DFT results

Cl2Mg, ultrathin sheet, two monolayers stacked with a 180° twist, chlorine above chlorine
functional: HSEsol
ionisation energy: 9.23 eV

BiGe2SbSe5, ultrathin sheet, bilayer, one layer rotated by 180°, Se over deeper-lying Se
functional: LDA
remark: doubtful
ionisation energy: 5.34 eV

CSSiSn, ultrathin sheet, two monolayers stacked with a 180° twist, tin above tin
functional: LDA
remark: doubtful
ionisation energy: 3.76 eV

HgPbTe2, ultrathin sheet, untwisted bilayer, Te facing a hollow of the other layer
functional: r²SCAN+D3(BJ)
remark: doubtful
ionisation energy: 5.32 eV